Calculated properties

At the transition-state theory on rev-vdW-DF2//r2SCAN+rVV10 level, the reaction O-H* + AlH3(NMe3) → O-AlH2(NMe3)* + H2 (AlH3(NMe3) = trihydrido(trimethylamine)aluminium) on methylated a-SiO2 slab modeling SiOCH, bearing 2.8 Si-CH3 groups and 1.4 OH groups per nm² (1.45 nm² cell, gas at 10 Pa) (remark: this method missed its lab check on sticking probabilities; one patch of a glass that a learned potential made; the slab may have a lower form) shows an Arrhenius activation energy of the surface reaction starting from the adsorbed state at 250 °C of 0.43 eV, a log10 of the rate constant from the adsorbed state in s⁻¹ at 250 °C of 7.6, a log kb (base 10, backward reaction, s⁻¹) at 250 °C of -6.2 and a lg of the reactive collision probability at the surface at 250 °C of -2.8.